Within r²SCAN, Pt4 Tm3 [R-3] is found to have a total DOS at the Fermi energy calculated with SOC of 0.35 per eV per atom.

Ca1 Cu1 Ni1 [Cm] was studied in r²SCAN, where its Re(ε) at 633 nm equals -5.5 and its imaginary permittivity ε″ at 633 nm equals 16.

Bi2 Br1 Dy1 O4 [P4/mmm] was studied in r²SCAN, where its conduction-band effective mass equals 0.27 mₑ.

Within r²SCAN, Ge2 Mg1 Ru1 [Cmcm] is found to have an optical reflectivity R at 450 nm of 47 %, an optical reflectivity R at 550 nm of 48 %, an optical reflectivity R at 633 nm of 47 % and an optical reflectivity R at 650 nm of 46 %.